Simulation summary

K₂TaCl₆ (potassium hexachlorotantalate(IV)) in I4/mmm was studied in r2SCAN+rVV10 shifted to the HSE06 gap, where its refractive index perpendicular to the c axis at 589 nm equals 1.86 and its index of refraction along c at a wavelength of 589 nm equals 1.88. In experiments on K2TaCl6 (phase not stated), the refractive index is 1.789. Bi₃Pd₂Sr₃ in Cmcm was studied in r2SCAN+rVV10, where its first-neighbor distance r(Pd–Bi) equals 2.78 angstrom, its first-neighbor distance r(Sr–Bi) equals 3.36 angstrom and its first-neighbor distance r(Sr–Pd) equals 3.38 angstrom. Within r2SCAN, Cr2RuPt9 in P4/mmm is found to have a net magnetization of 0.23 μ_B/atom. Within r2SCAN, O₆PbSrTe in P3̄1c is found to have a heat of formation of -1.65 eV atom⁻¹.